The cobalt–boron complex (Co$_{\mathrm{i}}$–B$_{\mathrm{Si}}$) in diamond cubic silicon (Fd$\bar{3}$m) (charge 0, spin 1, about C3v symmetry, nucleus: Si with 4 Si at 2.35 to 2.37 Å, 4.63 Å from the atom with the most spin, mean of 3 alike) was studied in PBEsol on HSE06 geometries, where its net spin on the atom (in its Voronoi cell) equals 0.015 electrons.